Computed values

When the reaction [C2H3O2]* + AlMe2(OiPr) → Me* + [C2H3O2]AlMe(OiPr)* (AlMe2(OiPr) = isopropoxodimethylaluminium) at a full inhibitor layer of acetic acid (bound by AcOH + OH* → C2H3O2* + H2O; 5.4 per nm²), less one molecule per cell, on a-Al2O3 (7.2 OH/nm²) (10 Pa gas pressure, 1.11 nm² cell) is calculated with transition-state theory on optB88-vdW//r2SCAN+rVV10 (remark: not checked against measurements; an unconfirmed saddle; one patch of a glass that a learned potential made; the reference layer relaxed to a lower form; the slab has a lower form; with estimated vibrations), the log10 of the rate constant of the reaction from the adsorbed state in s⁻¹ (250 °C) is -6.0.
We ran transition-state theory on rev-vdW-DF2//r2SCAN+rVV10 on the reaction [C4H9S]* + HfCl4 → Cl* + [C4H9S]HfCl3 at a full inhibitor layer of butanethiol (bound by BuSH → C4H9S* + ½ H2; 5.6 per nm²) on TiN(100) (clean surface) (10 Pa gas pressure, 1.78 nm² cell) (remark: not checked against measurements; from a constrained structure, not a true saddle; the reference layer relaxed to a lower form; the top may be a constrained point on the way into the layer; with estimated vibrations) and found that its log10 of the rate constant of the reaction from the adsorbed state in s⁻¹ (250 °C) is -15.7.
When the reaction O-H* + MoOCl4 → O-MoCl4(OH)* on amorphous WO3 with 4.1 OH per nm² (a model of tungsten's native oxide) (1.46 nm² cell, gas at 10 Pa) is calculated with transition-state theory on ωB97M-V//r2SCAN+rVV10 (remark: r2SCAN+rVV10 missed its lab check on sticking probabilities; one patch of a glass that a learned potential made; other bonds change too; the saddle may be that of another motion; with estimated vibrations), the log10 of the rate constant of the reaction from the adsorbed state in s⁻¹ (250 °C) is 0.3.
When the reaction [C5H9O2]* + HfCl4 → Cl* + [C5H9O2]HfCl3* at a full inhibitor layer of pivalic acid (bound by tBuCOOH → C5H9O2* + ½ H2; 3.8 per nm²) on clean (0001) surface of ruthenium (10 Pa gas pressure, 1.57 nm² cell) is calculated with transition-state theory on optB88-vdW//r2SCAN+rVV10 (remark: not checked against measurements; from a constrained structure, not a true saddle; the top may be a constrained point on the way into the layer; with estimated vibrations), the log10 of the rate constant of the reaction from the adsorbed state in s⁻¹ (250 °C) is 1.7.
We ran transition-state theory on optB88-vdW//r2SCAN+rVV10 on the reaction O-H* + Ru(EtCp)2 → O-Ru(EtCp)* + EtCpH (Ru(EtCp)2 = bis(ethylcyclopentadienyl)ruthenium) at a full inhibitor layer of 1,2,4-triazole (bound by triazole + OH* → C2H2N3* + H2O; 3.4 per nm²) on amorphous SiO2 with 4.1 OH per nm² (1.45 nm² cell, gas at 10 Pa) (remark: not checked against measurements; from a constrained structure, not a true saddle; one patch of a glass that a learned potential made; the slab has a lower form; with estimated vibrations) and found that its log10 of the rate constant of the reaction from the adsorbed state in s⁻¹ (250 °C) is -45.9.
When the reaction [CH2O]* + Hf(MeCp)2Me(OMe) → Me* + [CH2O]Hf(MeCp)2(OMe)* (Hf(MeCp)2Me(OMe) = methoxo(methyl)bis(methylcyclopentadienyl)hafnium) at a full inhibitor layer of trimethoxy(propyl)silane (bound by Si(nPr)(OMe)3 → SiC5H13O2* + CH2O* + ½ H2; 2.0 per nm²) on clean (110) surface of tungsten (10 Pa gas pressure, 1.48 nm² cell) is calculated with transition-state theory on optB88-vdW//r2SCAN+rVV10 (remark: not checked against measurements; from a constrained structure, not a true saddle; with estimated vibrations), the log10 of the rate constant of the reaction from the adsorbed state in s⁻¹ (250 °C) is -8.7.
When the reaction C3H9Si* + H2O → C3H10OSi + H* at a full inhibitor layer of (diethylamino)trimethylsilane (bound by SiMe3(NEt2) + H* → SiC3H9* + C4H11N; 2.5 per nm²) on a-HfO2 (6.7 OH/nm²) (10 Pa gas pressure, 1.19 nm² cell) is calculated with transition-state theory on rev-vdW-DF2//r2SCAN+rVV10 (remark: r2SCAN+rVV10 missed its lab check on layers' densities and losses; one patch of a glass that a learned potential made; with estimated vibrations), the log10 of the rate constant of the reaction from the adsorbed state in s⁻¹ (250 °C) is -6.7.
We ran transition-state theory on optB88-vdW//r2SCAN+rVV10 on the reaction Hf(NEtMe)4 → Hf(NEtMe)3* + NEtMe* (Hf(NEtMe)4 = tetrakis(ethylmethylamido)hafnium) at a full inhibitor layer of butanethiol (bound by BuSH → C4H9S* + ½ H2; 6.1 per nm²) on clean (111) surface of copper (10 Pa gas pressure, 1.48 nm² cell) (remark: not checked against measurements; a higher saddle may lie on the way; a surface atom is drawn up, over an unknown barrier; from a constrained structure, not a true saddle; includes a rearrangement of the surface; the top may be a constrained point on the way into the layer; with estimated vibrations) and found that its log10 of the rate constant of the reaction from the adsorbed state in s⁻¹ (250 °C) is -9.6.
We ran transition-state theory on rev-vdW-DF2//r2SCAN+rVV10 on the reaction Ru(EtCp)* + H2 → RuH* + EtCpH on amorphous Ta2O5 surface with 4.7 OH groups per nm² after bis(ethylcyclopentadienyl)ruthenium reacts with O-H* to form O-Ru(EtCp)* and release ethylcyclopentadiene (10 Pa gas pressure, 1.27 nm² cell) (remark: not checked against measurements; a lower path may exist; one patch of a glass that a learned potential made; the adsorbed molecule has a nearly broken bond; the saddle covers only part of the step; the slab has a lower form; with estimated vibrations) and found that its log10 of the rate constant of the reaction from the adsorbed state in s⁻¹ (250 °C) is 0.4.
When the reaction HfCl4 → HfCl4* (between the inhibitors) at a full inhibitor layer of (dimethylamino)trimethylsilane (bound by SiMe3(NMe2) → SiC5H14N* + ½ H2; 2.0 per nm²) on clean (0001) surface of cobalt (10 Pa gas pressure, 1.47 nm² cell) is calculated with transition-state theory on optB88-vdW//r2SCAN+rVV10 (remark: not checked against measurements; from a constrained structure, not a true saddle; the inhibitors move aside, over an unknown barrier; the top may be a constrained point on the way into the layer; with estimated vibrations), the log10 of the rate constant of the reaction from the adsorbed state in s⁻¹ (250 °C) is 11.8.
When the reaction Si-H* + MoO2Br2 → Si-Br* + MoHO2Br on Si(100)-(2×1):H with one H per dimer atom (10 Pa gas pressure, 1.18 nm² cell) is calculated with transition-state theory on optB88-vdW//r2SCAN+rVV10 (remark: r2SCAN+rVV10 missed its lab check on sticking probabilities; with estimated vibrations), the log10 of the rate constant of the reaction from the adsorbed state in s⁻¹ (250 °C) is 2.5.
We ran transition-state theory on rev-vdW-DF2//r2SCAN+rVV10 on the reaction [C4H7O]* + Ru(tmm)(CO)3 → [C4H7O]Ru(tmm)(CO)2* + CO (Ru(tmm)(CO)3 = tricarbonyl(trimethylenemethane)ruthenium) at a full inhibitor layer of butanal (bound by butanal → C4H7O* + ½ H2; 5.9 per nm²), less one molecule per cell, on clean (110) surface of molybdenum (10 Pa gas pressure, 1.54 nm² cell) (remark: not checked against measurements; from a constrained structure, not a true saddle; with estimated vibrations) and found that its log10 of the rate constant of the reaction from the adsorbed state in s⁻¹ (250 °C) is -15.8.
We ran transition-state theory on rev-vdW-DF2//r2SCAN+rVV10 on the reaction [C5H9O2]* + HfCl4 → Cl* + [C5H9O2]HfCl3 at a full inhibitor layer of pivalic acid (bound by tBuCOOH + NH2* → C5H9O2* + NH3; 3.4 per nm²) on amorphous Si3N4 with 4.3 NH2 and 4.3 NH per nm² (1.16 nm² cell, gas at 10 Pa) (remark: not checked against measurements; from a constrained structure, not a true saddle; its edge-sharing tetrahedra may be unusually reactive; one patch of a glass that a learned potential made; the slab has a lower form; with estimated vibrations) and found that its log10 of the rate constant of the reaction from the adsorbed state in s⁻¹ (250 °C) is -25.1.
We ran transition-state theory on HSE06-D3(BJ)//r2SCAN+rVV10 on the reaction MoOF4 → MoOF3* + F* on Cu2O(100) model of the Cu native oxide, with 5.6 bridging OH sites per nm² (10 Pa gas pressure, 1.43 nm² cell) (remark: r2SCAN+rVV10 missed its lab check on sticking probabilities; a lower path may exist; an electron probably moves on adsorption; with estimated vibrations) and found that its log10 of the rate constant of the reaction from the adsorbed state in s⁻¹ (250 °C) is 2.9.
When the reaction butanal → butanal* (bound by its C and its O) on hydroxylated m-ZrO2(-111) slab carrying 4.5 bridging OH per nm² (10 Pa gas pressure, 1.33 nm² cell) is calculated with transition-state theory on HSE06-D3(BJ)//r2SCAN+rVV10 (remark: r2SCAN+rVV10 missed its lab check on sticking probabilities; includes a rearrangement of the surface; with estimated vibrations), the log10 of the rate constant of the reaction from the adsorbed state in s⁻¹ (250 °C) is 10.7.
When the reaction Mo(NtBu)2(NMe2)2 → Mo(NtBu)2(NMe2)* + NMe2* (Mo(NtBu)2(NMe2)2 = bis(tert-butylimido)bis(dimethylamido)molybdenum) on a-TiO2 (4.1 OH/nm²) (10 Pa gas pressure, 1.46 nm² cell) is calculated with transition-state theory on optB88-vdW//r2SCAN+rVV10 (remark: r2SCAN+rVV10 missed its lab check on sticking probabilities; a higher saddle may lie on the way; a lower path may exist; one patch of a glass that a learned potential made; the saddle covers only part of the step; the saddle may be that of another motion; with estimated vibrations), the log10 of the rate constant of the reaction from the adsorbed state in s⁻¹ (250 °C) is 12.5.